First-principles data

- Fe$_5$Pt$_4$Ni (P4/mmm): HSE average DOS within approximately ±0.2 eV of the Fermi level 0.358 states/eV per atom, spin polarization near E$_F$ -43.37 %, maximum atom-resolved spin moment 3.533 μB
- CuO (P4$_2$/mmc), +2.25% biaxial strain in the (110) plane, other dimensions held: r²SCAN average DOS within approximately ±0.2 eV of the Fermi level 0.551 states/eV per atom, average electron speed at the Fermi level 2.998 10⁵ m/s, elastic strain energy 12.23 meV atom⁻¹, half-trace of the in-plane stress tensor (compression negative) 8.248 GPa
- Zr3TiC2Sn2 (P3m1), +1.2% uniaxial strain along [11-20]: HSE average DOS within approximately ±0.2 eV of the Fermi level 0.321 states/eV per atom, elastic strain energy 1.769 meV atom⁻¹, tension-positive uniaxial stress 2.840 GPa
- CsTmO$_2$ (R$\bar{3}$m), on the lattice of RbTmO2: OFR2 average DOS within approximately ±0.2 eV of the Fermi level 1.665 states/eV per atom, average electron speed at the Fermi level 0.352 10⁵ m/s, spin polarization near E$_F$ -100 %, maximum atom-resolved spin moment 1.798 μB
- Ta$_2$MoSe$_4$Te$_2$ (P3m1): HSE average DOS within approximately ±0.2 eV of the Fermi level 0.539 states/eV per atom
- NiCu$_5$ (Cmmm), at 5 GPa: GGA-PBEsol average DOS within approximately ±0.2 eV of the Fermi level 0.377 states/eV per atom, isotropic shear modulus μ (Hill approximation) 71.38 GPa, VRH Young's modulus 191.7 GPa, ν (Hill average) 0.343, isotropic aggregate V$_P$ 5.571 km s⁻¹, transverse acoustic velocity v$_T$ in polycrystalline form 2.724 km s⁻¹
- YZn$_2$Ga$_2$ (P4/nmm): GGA-PBEsol (remark: doubtful) average DOS within approximately ±0.2 eV of the Fermi level 0.228 states/eV per atom
- 3R-NbS$_2$ (R3m), +3% uniaxial strain along [11-20]: DFT-LDA (remark: doubtful: the average over energy may be far from the value at the Fermi level itself, and can even change the other way) average DOS within approximately ±0.2 eV of the Fermi level 0.893 states/eV per atom
- LaIr$_2$SnSi (I4mm): r²SCAN average DOS within approximately ±0.2 eV of the Fermi level 0.320 states/eV per atom
- La5Sb4As (Immm): MS-B86bl average DOS within approximately ±0.2 eV of the Fermi level 0.115 states/eV per atom
- LuLiSn$_2$ (P4/nmm), on the lattice of LuZnSn2: HSE average DOS within approximately ±0.2 eV of the Fermi level 0.429 states/eV per atom
- Nb$_3$V$_3$Fe$_2$ (C2/m): SCAN+rVV10 average DOS within approximately ±0.2 eV of the Fermi level 0.626 states/eV per atom
- Co4PdNi (P-6m2): DFT-LDA average DOS within approximately ±0.2 eV of the Fermi level 0.842 states/eV per atom, spin polarization near E$_F$ -61.02 %, maximum atom-resolved spin moment 1.784 μB
- V$_2$C (I4/mcm), on the lattice of V2B: r²SCAN average DOS within approximately ±0.2 eV of the Fermi level 0.519 states/eV per atom
- Ge$_6$SiC (P3m1): LDA+SOC average DOS within approximately ±0.2 eV of the Fermi level 0.087 states/eV per atom
- HfZr$_2$O (C2), at 12 GPa: optB88-vdW average DOS within approximately ±0.2 eV of the Fermi level 0.609 states/eV per atom